Computed values

r2SCAN+D3(BJ)-ATM run on Mg2CdZnSe2S2 (Amm2) (remark: doubtful: it includes the strain energy of another functional's geometry) finished: energy of mixing ΔE_mix (reference states: Mg₂CdZnSe₄ and Mg₂CdZnS₄, both in space group Amm2) = 7.868 meV atom⁻¹